First-principles data

- monoclinic ZrS3(001) on a rhombohedral Bi2Te2S(0001) substrate: r2SCAN+rVV10 with HSE06 band edges valence band offset (ZrS3 relative to Bi2Te2S) -1.36 eV, conduction band offset (ZrS3 relative to Bi2Te2S) 0.370 eV
- tetragonal Ba2PbO4(001) on a rock-salt MgO(100) substrate: r2SCAN+rVV10 with HSE06 band edges valence band offset (Ba2PbO4 relative to MgO) -0.0657 eV, conduction band offset (Ba2PbO4 relative to MgO) -4.35 eV
- tetragonal KAgO(110) on an orthorhombic AlInN2(010) [wurtzite (10-10)] substrate, coincidence cell 2: r2SCAN+rVV10 with HSE06 band edges valence band offset (KAgO relative to AlInN2) -1.02 eV, conduction band offset (KAgO relative to AlInN2) -0.578 eV
- InSe(0001) [P63/mmc] on a cubic RbI(100) substrate: r2SCAN+rVV10 with HSE06 band edges valence band offset (InSe relative to RbI) 0.418 eV, conduction band offset (InSe relative to RbI) -3.07 eV
- hexagonal K3As(0001) on a trigonal GaPO4(0001) substrate: r2SCAN+rVV10 with HSE06 band edges valence band offset (K3As relative to GaPO4) 3.97 eV, conduction band offset (K3As relative to GaPO4) -2.01 eV
- orthorhombic Mg2SiO4(010) on a monoclinic ScNbO4(010) substrate: r2SCAN+rVV10 with HSE06 band edges valence band offset (Mg2SiO4 relative to ScNbO4) 0.170 eV, conduction band offset (Mg2SiO4 relative to ScNbO4) 1.82 eV
- c-BN(110) on an orthorhombic MoO3(100) substrate: r2SCAN+rVV10 with HSE06 band edges valence band offset (BN relative to MoO3) 1.93 eV, conduction band offset (BN relative to MoO3) 4.52 eV
- rhombohedral Ga3PO7(11-20) on a cubic K2SnCl6(100) substrate: r2SCAN+rVV10 with HSE06 band edges valence band offset (Ga3PO7 relative to K2SnCl6) -0.299 eV
- rhombohedral ZrCl2(0001) on a trigonal ZrSe2(0001) substrate: r2SCAN+rVV10 with HSE06 band edges valence band offset (ZrCl2 relative to ZrSe2) 0.514 eV, conduction band offset (ZrCl2 relative to ZrSe2) 1.04 eV
- Fm-3m PbS(100) on P4/nmm CaHBr(001): r2SCAN+rVV10 with HSE06 band edges valence band offset (PbS relative to CaHBr) 2.85 eV, conduction band offset (PbS relative to CaHBr) -1.86 eV
- orthorhombic Ag3AsS4(010) on a monoclinic PbTi3O7(001) substrate: r2SCAN+rVV10 with HSE06 band edges valence band offset (Ag3AsS4 relative to PbTi3O7) 0.706 eV, conduction band offset (Ag3AsS4 relative to PbTi3O7) -0.992 eV
- rock-salt KI(110) on a cubic GaAs(110) substrate: r2SCAN+rVV10 with HSE06 band edges valence band offset (KI relative to GaAs) -2.19 eV, conduction band offset (KI relative to GaAs) 1.21 eV
- chalcopyrite-type CuPN2(101) on a tetragonal Ca4As2O(001) substrate: r2SCAN+rVV10 with HSE06 band edges valence band offset (CuPN2 relative to Ca4As2O) -1.11 eV, conduction band offset (CuPN2 relative to Ca4As2O) 0.318 eV
- I41/amd ThSiO4(100) on F-43m CdTe(110): r2SCAN+rVV10 with HSE06 band edges valence band offset (ThSiO4 relative to CdTe) -3.14 eV, conduction band offset (ThSiO4 relative to CdTe) 2.37 eV
- α-Ge3N4(10-10) on a perovskite GdScO3(001) substrate: r2SCAN+rVV10 with HSE06 band edges (remark: 4f levels left out) valence band offset (Ge3N4 relative to GdScO3) 1.20 eV, conduction band offset (Ge3N4 relative to GdScO3) -1.26 eV
- orthorhombic Ag2GeS3(100) on a half-Heusler ThNiSn(110) substrate: r2SCAN+rVV10 with HSE06 band edges valence band offset (Ag2GeS3 relative to ThNiSn) -0.620 eV, conduction band offset (Ag2GeS3 relative to ThNiSn) 0.768 eV
- tetragonal CdSnAs2(100) on a monoclinic Ga2O3(100) substrate: r2SCAN+rVV10 with HSE06 band edges valence band offset (CdSnAs2 relative to Ga2O3) 2.56 eV, conduction band offset (CdSnAs2 relative to Ga2O3) -1.42 eV
- pyrite-type PtAs2(100) on a tetragonal BiOBr(001) substrate: r2SCAN+rVV10 with HSE06 band edges valence band offset (PtAs2 relative to BiOBr) 2.48 eV, conduction band offset (PtAs2 relative to BiOBr) 0.404 eV
- monoclinic LaTaO4(001) on a rhombohedral MoS2(0001) substrate: r2SCAN+rVV10 with HSE06 band edges valence band offset (LaTaO4 relative to MoS2) -1.27 eV, conduction band offset (LaTaO4 relative to MoS2) 2.31 eV
- Fm-3m YN(100) on R-3c Al2O3(0001), fit 2: r2SCAN+rVV10 with HSE06 band edges valence band offset (YN relative to Al2O3) 3.86 eV, conduction band offset (YN relative to Al2O3) -3.27 eV
- tetragonal BaO2(110) on a trigonal SrMg2N2(10-11) substrate: r2SCAN+rVV10 with HSE06 band edges valence band offset (BaO2 relative to SrMg2N2) -1.99 eV, conduction band offset (BaO2 relative to SrMg2N2) -1.08 eV
- cubic BaZrO3(100) on a tetragonal CdSnAs2(100) substrate, coincidence cell 2: r2SCAN+rVV10 with HSE06 band edges valence band offset (BaZrO3 relative to CdSnAs2) -2.47 eV, conduction band offset (BaZrO3 relative to CdSnAs2) 2.02 eV
- P42/nmc ZrO2(001) on I41/amd BaCu2O2(001): r2SCAN+rVV10 with HSE06 band edges valence band offset (ZrO2 relative to BaCu2O2) -4.52 eV, conduction band offset (ZrO2 relative to BaCu2O2) -1.41 eV
- cubic SrTiO3(100) on a tetragonal Th2N2Te(102) substrate: r2SCAN+rVV10 with HSE06 band edges valence band offset (SrTiO3 relative to Th2N2Te) -2.62 eV, conduction band offset (SrTiO3 relative to Th2N2Te) -1.33 eV